First-principles data

At the GW (G₀W₀@PBE) level, Pb<sub>3</sub>WO<sub>6</sub> (C2/m, monoclinic) shows a calculated energy gap of 2.35 eV. At the LDA level, HfTiO<sub>4</sub> (P2<sub>1</sub>/m, monoclinic) shows a calculated energy gap of 2.81 eV. As measured, HfTiO4 (orthorhombic, Pbcn) has an optical gap of 3.42 eV (film, annealed, indirect allowed transition, XPS Hf:Ti 0.38:0.62, optical absorption).